Calculated properties

Formula, Case, Method, Remark, Initial-state zinc 1s core-electron binding energy minus its mean value in the film without defects [eV], "Zn 1s binding energy shift in the initial-state approximation, relative to the same atom without the defect [eV]"
non-crystalline InGaZnO4, "Zn atom (bonded to 5 O; 3.31 Å from the defect) at an O vacancy holding one H (charge +1; as H on metal; the missing O was bonded to 2 Ga and 1 Zn; nearest metals Ga at 1.9 Å, Zn at 2.4 Å, Ga at 2.9 Å, Ga at 3.0 Å and In at 3.5 Å)", DFT (r2SCAN), "not checked against measurements; a learned potential made the glass; without the cell's charged background, about 0.2 eV higher per unit of positive charge; with the core hole its sign may differ", -0.39, -0.04